When a (011)-oriented orthorhombic TbAl₄ surface (Imma) (terminated by half a plane of Al, with Al and Al beneath) is calculated with r²SCAN, the surface energy σ is 1.2 J m-2.

We ran r²SCAN on a (101̄0)-oriented trigonal Li₃PrSb₂ surface (P3̄m1) (terminated by Li (out of LiSb), with Sb (out of LiSb) and LiPr beneath) and found that its surface energy σ is 0.8 J m-2.

We ran r2SCAN+rVV10 on a (010)-oriented orthorhombic ScInTe₃ surface (Cmc2₁) (Te-terminated, with Te and In beneath) and found that its surface energy σ is 0.1 J m-2.

When a (001)-oriented tetragonal InF surface (P4/nmm) (In-terminated, with 2 F beneath) is calculated with r2SCAN+rVV10, the surface energy σ is 0.2 J m-2.

When the (100) surface of L12 ZrPt3 (Pm-3m) (ending in half a plane of Pt over ZrPt) is calculated with r²SCAN, the surface energy σ is 2.3 J m-2.

When the (100) surface of Fe2VSi (Fm-3m) (ending in half a plane of VSi over 2 Fe) is calculated with r²SCAN, the surface energy σ is 3.0 J m-2.

We ran r²SCAN on a (101̄4)-oriented rhombohedral MgSn(BO₃)₂ surface (R3̄) (terminated by 2 O, with MgSnB₂O₂ beneath) and found that its surface energy σ is 1.1 J m-2.

When the (10-11) surface of β-YAl3 (R-3m) (ending in half a plane of YAl over Y) is calculated with r²SCAN, the surface energy σ is 1.3 J m-2.

We ran r²SCAN on a (100)-oriented orthorhombic BaSiO₃ surface (P2₁2₁2₁) (SiO-terminated, with Ba₂O₄ beneath) and found that its surface energy σ is 1.0 J m-2.

When a (110)-oriented orthorhombic BaNiF₄ surface (Cmc2₁) (F-terminated, with Ni beneath) is calculated with r2SCAN+U, the surface energy σ is 0.7 J m-2.

When a (011)-oriented orthorhombic C₂H₇N₄NaO₂ surface (Pnma) (H-terminated, with H₃N beneath) is calculated with r2SCAN+rVV10, the surface energy σ is 0.2 J m-2.

When a (101̄)-oriented monoclinic Ca₅VO₆ surface (C2/m) (Ca₅VO₆-terminated, with Ca₅VO₆ beneath) is calculated with r2SCAN+U, the surface energy σ is 0.8 J m-2.

We ran r²SCAN on a (110)-oriented cubic Y₆In₂N surface (Fm3̄m) (terminated by half a plane of Y, with half a plane of Y and Y₂In₂N beneath) and found that its surface energy σ is 1.2 J m-2.

When a (001)-oriented orthorhombic HoMnSi surface (Pnma) (Ho-terminated, with Si beneath) is calculated with r²SCAN, the surface energy σ is 1.6 J m-2.

We ran r2SCAN+U+rVV10 on a (001)-oriented orthorhombic Rb₂CoCl₄ surface (Pnma) (Rb-terminated, with 2 Cl, pattern: 1 of 2 that end so beneath) and found that its surface energy σ is 0.2 J m-2.

When the (10-1) surface of ZrSe3 (P21/m) (ending in Se over 2 Se) is calculated with r2SCAN+rVV10, the surface energy σ is 0.4 J m-2.

We ran r2SCAN+rVV10 on a (11̄0)-oriented triclinic C₂₁H₁₃CdNO₄ surface (P1̄) (terminated by O (out of O₂H), with 2 H, CH, OH (out of O₂H) and H beneath) and found that its surface energy σ is 0.3 J m-2.

When the (101) surface of Ruddlesden–Popper Sr3Ti2O7 (I4/mmm) (ending in half a plane of Sr over O, Sr and O) is calculated with r²SCAN, the surface energy σ is 1.2 J m-2.

When the (010) surface of SnB5O7F3 (Cmc21) (ending in 2 F over F) is calculated with r²SCAN, the surface energy σ is 0.2 J m-2.

When the (100) surface of Al8O5(BO4)(BO3)3 (C2/m) (ending in O (out of 3 O) over O (out of AlO5), half a plane of Al, O, AlO4 (out of AlO5), 2 O (out of 3 O) and B) is calculated with r²SCAN, the surface energy σ is 1.2 J m-2.

We ran r²SCAN on a (110)-oriented cubic Ba₂InTaO₆ surface (Fm3̄m) (terminated by 2 O, with Ba₂InTaO₂ beneath) and found that its surface energy σ is 1.4 J m-2.

We ran r²SCAN on a (001)-oriented tetragonal BaScCo₄P₄ surface (P4/mmm) (terminated by half a plane of Ba, with P beneath) and found that its surface energy σ is 0.8 J m-2.

We ran r²SCAN on a (001)-oriented orthorhombic SrEr₂S₄ surface (Pnma) (S-terminated, with S and Sr beneath) and found that its surface energy σ is 0.7 J m-2.

When the (10-11) surface of In6IrO12 (R-3) (ending in InO2 over In) is calculated with r²SCAN, the surface energy σ is 1.2 J m-2.